DFT results

Mo on Ga's site in GaAl7N8 (space group Cm) (an ordered alloy, with the pure elements as reservoirs) was studied in rev-vdW-DF2 with HSE06 band edges (remark: not checked against measurements), where its defect formation enthalpy with the Fermi energy at midgap equals 2.88 eV and its equilibrium charge state for a mid-gap Fermi level equals 1 e. Within HSE06 hybrid DFT, interstitial Fe in InAl$_{7}$N$_{8}$ (space group Cm) (ordered structure, atoms exchanged with the bulk elements) (remark: a lower state may be missing; a hybrid suits this metal reservoir poorly; not checked against measurements) is found to have a defect formation enthalpy with the Fermi energy at midgap of 4.37 eV, an equilibrium charge state for a mid-gap Fermi level of 1 e, a formation energy at the VBM for charge state +3 of -0.50 eV, a formation energy at the VBM for charge state +2 of -0.01 eV, a formation energy at the VBM for charge state +1 of 2.09 eV and a formation energy at the VBM for charge state 0 of 5.82 eV. Within rev-vdW-DF2 with HSE06 band edges, interstitial Pd in Si (using elemental reference phases for the atomic chemical potentials) (remark: a lower state may be missing; not checked against measurements) is found to have a defect formation enthalpy with the Fermi energy at midgap of 0.79 eV and an equilibrium charge state for a mid-gap Fermi level of 0.00 e. Pt on B's site in h-BN (space group P63/mmc) (with the pure elements as reservoirs) was studied in r2SCAN+rVV10 with HSE06 band edges (remark: not converged with the cell's size; not checked against measurements), where its defect formation enthalpy with the Fermi energy at midgap equals 9.13 eV and its equilibrium charge state for a mid-gap Fermi level equals 0.00 e. Interstitial Cr in ZnTe (using elemental reference phases for the atomic chemical potentials) was studied in r2SCAN+rVV10 with HSE06 band edges (remark: a lower state may be missing; not checked against measurements), where its defect formation enthalpy with the Fermi energy at midgap equals 1.79 eV and its equilibrium charge state for a mid-gap Fermi level equals 1 e. Within rev-vdW-DF2 with HSE06 band edges, Mg substituting for Ti in rutile TiO$_{2}$ (space group P4$_{2}$/mnm) (using elemental reference phases for the atomic chemical potentials) (remark: not checked against measurements) is found to have a defect formation enthalpy with the Fermi energy at midgap of 2.91 eV and an equilibrium charge state for a mid-gap Fermi level of -2 e. Within HSE06 hybrid DFT, Pb substituting for W in 2H-WSe$_{2}$ (using elemental reference phases for the atomic chemical potentials) (remark: a hybrid suits this metal reservoir poorly; not checked against measurements) is found to have a defect formation enthalpy with the Fermi energy at midgap of 5.45 eV, an equilibrium charge state for a mid-gap Fermi level of -1 e, a formation energy at the VBM for charge state 0 of 5.60 eV, a formation energy at the VBM for charge state -1 of 6.21 eV and a formation energy at the VBM for charge state -2 of 7.33 eV. La substituting for Be in bromellite (BeO) (using elemental reference phases for the atomic chemical potentials) was studied in HSE06 hybrid DFT (remark: a hybrid suits this metal reservoir poorly; not checked against measurements), where its defect formation enthalpy with the Fermi energy at midgap equals 5.85 eV, its equilibrium charge state for a mid-gap Fermi level equals 1 e and its formation energy at the VBM for charge state +1 equals 1.07 eV. Interstitial Cl in ceria (CeO2) (space group Fm-3m) (with the pure elements as reservoirs) was studied in rev-vdW-DF2 with HSE06 band edges (remark: a lower state may be missing; not checked against measurements), where its defect formation enthalpy with the Fermi energy at midgap equals 3.21 eV and its equilibrium charge state for a mid-gap Fermi level equals -1 e. Ba substituting for Hf in polar orthorhombic HfO$_{2}$ (space group Pca2$_{1}$) (using elemental reference phases for the atomic chemical potentials) was studied in r2SCAN with HSE06 band edges (remark: not converged with the cell's size; not checked against measurements), where its defect formation enthalpy with the Fermi energy at midgap equals 5.80 eV and its equilibrium charge state for a mid-gap Fermi level equals -2 e. Within HSE06 hybrid DFT, Mo substituting for Ge in α-GeTe (using elemental reference phases for the atomic chemical potentials) (remark: a hybrid suits this metal reservoir poorly; not checked against measurements) is found to have a defect formation enthalpy with the Fermi energy at midgap of 0.86 eV, an equilibrium charge state for a mid-gap Fermi level of 1 e, a formation energy at the VBM for charge state +1 of 0.50 eV and a formation energy at the VBM for charge state 0 of 1.03 eV. Interstitial F in InN (using elemental reference phases for the atomic chemical potentials) was studied in HSE06 hybrid DFT (remark: an unsure finite-size correction; a lower state may be missing; not checked against measurements), where its defect formation enthalpy with the Fermi energy at midgap equals -0.53 eV, its equilibrium charge state for a mid-gap Fermi level equals -1 e, its formation energy at the VBM for charge state +1 equals -0.39 eV, its formation energy at the VBM for charge state 0 equals -0.30 eV and its formation energy at the VBM for charge state -1 equals -0.19 eV. Y substituting for In in InP (using elemental reference phases for the atomic chemical potentials) was studied in HSE06 hybrid DFT (remark: a hybrid suits this metal reservoir poorly; not checked against measurements), where its defect formation enthalpy with the Fermi energy at midgap equals -1.38 eV, its equilibrium charge state for a mid-gap Fermi level equals 0.00 e and its formation energy at the VBM for charge state 0 equals -1.38 eV. Si substituting for Al in In$_{3}$AlAs$_{4}$ (space group P$\bar{4}$3m) (ordered structure, atoms exchanged with the bulk elements) was studied in HSE06 hybrid DFT (remark: not checked against measurements), where its defect formation enthalpy with the Fermi energy at midgap equals 1.10 eV, its equilibrium charge state for a mid-gap Fermi level equals 1 e and its formation energy at the VBM for charge state +1 equals 0.58 eV. O substituting for N in YAl$_{3}$N$_{4}$ (space group Cm) (ordered alloy, 2a site coordinated by 2 Al and 2 Y at an average distance of 1.99 Å, chemical potentials set to those of the pure elements) was studied in HSE06 hybrid DFT (remark: a lower state may be missing; not checked against measurements), where its defect formation enthalpy with the Fermi energy at midgap equals -3.60 eV, its equilibrium charge state for a mid-gap Fermi level equals 1 e and its formation energy at the VBM for charge state +1 equals -5.47 eV. Within rev-vdW-DF2 with HSE06 band edges, Sn substituting for Pb in galena (PbS) (space group Fm$\bar{3}$m) (using elemental reference phases for the atomic chemical potentials) (remark: not checked against measurements) is found to have a defect formation enthalpy with the Fermi energy at midgap of 0.20 eV and an equilibrium charge state for a mid-gap Fermi level of 0.00 e. Within rev-vdW-DF2 with HSE06 band edges, Pb substituting for Si in GeSi$_{3}$ (space group P$\bar{4}$m2) (ordered alloy, Wyckoff position 2g with 2 Si and 2 Ge neighbors at an average distance of 2.38 Å, chemical potentials of the pure elements) (remark: not checked against measurements) is found to have a defect formation enthalpy with the Fermi energy at midgap of 1.41 eV and an equilibrium charge state for a mid-gap Fermi level of 0.00 e. Within HSE06 hybrid DFT, interstitial Si in monoclinic As$_{2}$Se$_{3}$ (using elemental reference phases for the atomic chemical potentials) (remark: a lower state may be missing; not checked against measurements) is found to have a defect formation enthalpy with the Fermi energy at midgap of 0.86 eV, an equilibrium charge state for a mid-gap Fermi level of 0.00 e, a formation energy at the VBM for charge state +2 of -0.82 eV and a formation energy at the VBM for charge state 0 of 0.86 eV. Within r2SCAN with HSE06 band edges, S substituting for O in zircon-type HfSiO$_{4}$ (at the chemical-potential limit giving the lowest formation energy, Δμ(S) = 0 eV, Δμ(O) = -3.12 eV (elemental references)) (remark: not checked against measurements) is found to have a defect formation enthalpy with the Fermi energy at midgap of 2.60 eV. Within HSE06 hybrid DFT, interstitial P in GaN (using elemental reference phases for the atomic chemical potentials) (remark: a lower state may be missing; not checked against measurements) is found to have a defect formation enthalpy with the Fermi energy at midgap of 6.56 eV, an equilibrium charge state for a mid-gap Fermi level of 1 e, a formation energy at the VBM for charge state +3 of 1.77 eV, a formation energy at the VBM for charge state +1 of 4.96 eV, a formation energy at the VBM for charge state 0 of 6.75 eV and a formation energy at the VBM for charge state -1 of 9.57 eV. Within r2SCAN+rVV10 with HSE06 band edges, Mn substituting for Mo in molybdenite (MoS$_{2}$) (space group P6$_{3}$/mmc) (using elemental reference phases for the atomic chemical potentials) (remark: not checked against measurements) is found to have a defect formation enthalpy with the Fermi energy at midgap of 2.12 eV and an equilibrium charge state for a mid-gap Fermi level of 0.00 e. Within r2SCAN with HSE06 band edges, Cu on Pb's site in Pb2ZrTiO6 (space group R3m) (on the 3a site with 9 O neighbours at a mean 2.77 Å, with the pure elements as reservoirs) (remark: not checked against measurements) is found to have a defect formation enthalpy with the Fermi energy at midgap of 1.89 eV and an equilibrium charge state for a mid-gap Fermi level of 0.00 e. Interstitial Li in B-Nb$_{2}$O$_{5}$ (space group C2/c) (using elemental reference phases for the atomic chemical potentials) was studied in r2SCAN with HSE06 band edges (remark: a lower state may be missing; not checked against measurements), where its defect formation enthalpy with the Fermi energy at midgap equals -3.63 eV and its equilibrium charge state for a mid-gap Fermi level equals 1 e. Ti substituting for Sc in bixbyite Sc$_{2}$O$_{3}$ (Wyckoff site 8a, coordination number 6 with O ligands, mean distance 2.12 Å, each chemical potential equal to the energy per atom of the pure element) was studied in HSE06 hybrid DFT (remark: a hybrid suits this metal reservoir poorly; not checked against measurements), where its defect formation enthalpy with the Fermi energy at midgap equals 0.74 eV, its equilibrium charge state for a mid-gap Fermi level equals 1 e, its formation energy at the VBM for charge state +1 equals -2.12 eV, its formation energy at the VBM for charge state 0 equals 1.60 eV and its formation energy at the VBM for charge state -1 equals 6.98 eV. Within r2SCAN with HSE06 band edges, P substituting for Pb in tetragonal PbTiO$_{3}$ (using elemental reference phases for the atomic chemical potentials) (remark: not checked against measurements) is found to have a defect formation enthalpy with the Fermi energy at midgap of 0.67 eV and an equilibrium charge state for a mid-gap Fermi level of 1 e. Interstitial K in zinc-blende SiC (using elemental reference phases for the atomic chemical potentials) was studied in HSE06 hybrid DFT (remark: a lower state may be missing; not checked against measurements), where its defect formation enthalpy with the Fermi energy at midgap equals 13.40 eV, its equilibrium charge state for a mid-gap Fermi level equals 1 e, its formation energy at the VBM for charge state +1 equals 12.29 eV and its formation energy at the VBM for charge state 0 equals 14.33 eV. P substituting for Ga in GaSb (using elemental reference phases for the atomic chemical potentials) was studied in rev-vdW-DF2 with HSE06 band edges (remark: an unsure finite-size correction; not checked against measurements), where its defect formation enthalpy with the Fermi energy at midgap equals 1.85 eV and its equilibrium charge state for a mid-gap Fermi level equals 0.00 e. Ce substituting for In in bixbyite In$_{2}$O$_{3}$ (Wyckoff position 24d, 6 O neighbors, mean distance 2.19 Å, chemical potentials referenced to the elemental phases (Δμ$_{i}$ = 0)) was studied in rev-vdW-DF2 with HSE06 band edges (remark: not checked against measurements), where its defect formation enthalpy with the Fermi energy at midgap equals -5.53 eV and its equilibrium charge state for a mid-gap Fermi level equals 1 e. Interstitial Mg in α-Si$_{3}$N$_{4}$ (using elemental reference phases for the atomic chemical potentials) was studied in HSE06 hybrid DFT (remark: a lower state may be missing; not checked against measurements), where its defect formation enthalpy with the Fermi energy at midgap equals 1.61 eV, its equilibrium charge state for a mid-gap Fermi level equals 2 e, its formation energy at the VBM for charge state +2 equals -4.52 eV and its formation energy at the VBM for charge state 0 equals 3.85 eV. Be substituting for In in ZnInGaO$_{4}$ (space group R3m) (using elemental reference phases for the atomic chemical potentials) was studied in r2SCAN with HSE06 band edges (remark: not checked against measurements), where its defect formation enthalpy with the Fermi energy at midgap equals 1.32 eV and its equilibrium charge state for a mid-gap Fermi level equals -1 e. Ni on Zr's site in ZrO2 (space group P42/nmc) (with the pure elements as reservoirs) was studied in rev-vdW-DF2 with HSE06 band edges (remark: not checked against measurements), where its defect formation enthalpy with the Fermi energy at midgap equals 9.00 eV and its equilibrium charge state for a mid-gap Fermi level equals -2 e. Within r2SCAN with HSE06 band edges, interstitial Si in cubic BAs (space group F-43m) (with the pure elements as reservoirs) (remark: a lower state may be missing; not checked against measurements) is found to have a defect formation enthalpy with the Fermi energy at midgap of 7.96 eV and an equilibrium charge state for a mid-gap Fermi level of 2 e.